Calculated properties

## Ru(0001), with a quarter layer of O in hcp hollows (2×2), S atom (bonded to H and C, and to Ru of the surface; donating an H bond to O) of intact adsorbed PhSH, coverage 0.99 per nm²
PBEsol ΔSCF on r2SCAN+rVV10 geometries results
remark: not checked against measurements; at best metastable, as a reacted form is lower
core-level S 2p3/2 binding-energy shift (relative to S bonded to H and C in gaseous PhSH, after adding the adsorbate-free surface's work function): -0.62 eV